Simulation summary

Pb2CdSeTe2 [Imm2], (010) surface, 9.3 Å film / LDA / VBM depth below vacuum: 4.81 eV
W4Mo4Cr [Fmmm], (010) surface, 18.7 Å film / HSE06 (remark: doubtful: it includes the strain energy of another functional's geometry) / surface energy γ: 3.59 J/m²
TlCdBr3 [Pnma], (001) surface, 7.6 Å film / SG4 / VBM depth below vacuum: 6.27 eV
AuIn2Pd8 [Immm, #71], (001) surface, 12.0 Å thin film / PBEsol / surface energy γ: 1.64 J/m²
Hf2S [P63/mmc, #194], (11-20) surface, 6.7 Å thin film / HSE06 / theoretical Eg: 0.00 eV
MgPb3Sn2Te6 [P-1, #2], neutral tellurium vacancy (V_Te) (next to 2 Mg, 3 Pb and 1 Sn), periodic cell with 36 atoms / r2SCAN / avg. 1NN radial relaxation around the defect (+ outward, − inward): -0.095 angstrom / max. displacement of host atoms: 0.596 angstrom
WNiSi [Pnma], (001) surface, 13.9 Å film / r2SCAN / surface energy γ: 2.78 J/m²
Pd2Zn2Zr [P4/mbm, #127] / PBEsol / bulk modulus: 153 GPa
AlNbNiRu [F-43m, #216], (110) surface, 4.3 Å thin film / SG4 / workfunction: 4.30 eV
Ag2AuPt [P-6m2, #187] / MACE-MPA-0 (machine-learned potential) / elastic tensor component C44: 25.99 GPa / ν_VRH: 0.367 / aggregate compressional wave velocity VP: 3.516 km s⁻¹ / shear sound speed (polycrystalline): 1.612 km s⁻¹ / elastic Debye temperature θD: 209.8 K
Br2La [R3m, #160] / BEEF-vdW / theoretical Eg: 0.00 eV
NiSe2 [P-3m1], sheet, 1 layer / optB86b-vdW / energy of cleavage: 0.68 J/m²
Au3PdZr2 [P4mm, #99], neutral palladium antisite on the gold site (Pd_Au) (next to 5 Au and 5 Zr), 24-atom cell, chemical potentials of the pure elements / r2SCAN / formation energy: -0.48 eV
corundum-type V2O3 [R-3c], (11-20) surface, 4.8 Å film / r2SCAN / surface energy γ: 1.50 J/m²
C7Hf2Ta5 [R-3m, #166], carbon-site boron (B_C) (site 4 of 4), B doping level: 4.76% / r²SCAN-L / electronic DOS in a window of about ±0.4 eV centered on the Fermi energy: 0.276 states/eV per atom
YNi6Ge6 [P-31m], neutral Ge vacancy (site 1 of 3), 39-atom cell, from the pure elements / r2SCAN / formation energy: 1.26 eV
Pd3Pt4Si8Ti [Pm, #6], neutral silicon antisite on the platinum site (Si_Pt) (site 4 of 4), periodic cell with 32 atoms / optPBE-vdW / electronic DOS in a window of about ±0.4 eV centered on the Fermi energy: 0.394 states/eV per atom
Al6LaMn2Y [Fm-3m, #225] / HSE06 / electronic DOS in a window of about ±0.4 eV centered on the Fermi energy: 0.253 states/eV per atom
Bi2O4Sr [C2/m, #12], bismuth-site sodium (Na_Bi) (site 2 of 2), 1/8 substitution / rVV10 (remark: doubtful) / substitution energy: 2.46 eV
HHgI [P1, #1], 2D form, 2-layer slab / r²SCAN+D3(BJ) / me*: 0.34 m₀
cubic BaSnO3 [Pm-3m], Ag substituting for Sn, 1 in 7 / PET-OMat-S (machine-learned potential) / substitution energy: 6.39 eV
AuBiMg2Pd4 [R-3m, #166], (11-20) surface, 4.5 Å thin film / r2SCAN / surface energy γ: 0.96 J/m²
Ag5In2Sn2 [P-1, #2], (010) surface, 15.2 Å thin film / PBEsol / mean NN distance: 2.852 angstrom / extent of the slab's atomic coordinates along the surface normal: 13.14 angstrom / smallest interatomic separation: 2.787 angstrom
Ag4BaMg2Zn [R-3m, #166], (11-20) surface, 6.9 Å thin film / r2SCAN / mean NN distance: 2.793 angstrom / extent of the slab's atomic coordinates along the surface normal: 5.027 angstrom / smallest interatomic separation: 2.587 angstrom